Calculated properties

crystal & space group & case & functional & remark & calculated band-gap energy [eV] & lab value \\
\hline
LiAlTe2 & I-42d & - & HSEsol & - & 3.03 & - \\
ZrPt2S4Se2 & Cm & - & hybrid DFT (HSE06) & doubtful: the cells may differ in a second way, such as a distortion that only some of them made, so their differences needn't come from the stated change & 1.43 & - \\
TaV2N3 & R32 & - & PBEsol+DMFT & - & 0.00 & - \\
NiAs-type magnesium selenide & - & under biaxial strain of +2% in the (0001) plane & WC & - & 2.08 & unstrained MgSe (zinc blende, F-43m): band gap 4.05 eV (300 K) \\